Computed values

formula	space group	case	functional	result
Al6Pt5	Immm, orthorhombic	-	TM	formation energy -0.86 eV/atom
SnTl2F2Cl4	C2/m, monoclinic	+1% biaxial strain parallel to (001)	rev-vdW-DF2	hole mass (harmonic mean over directions) 0.790 m_e; energy relative to the unstrained cell 0.043 meV/atom; mean in-plane stress, positive in tension 0.159 GPa
PdGe2	Cmce, orthorhombic	-	HISS	density of states within about 0.4 eV of the Fermi level 0.281 states/eV per atom
PbZrN2	R-3m	-	SevenNet-0 (machine-learned potential)	volume 15.2 Å³/atom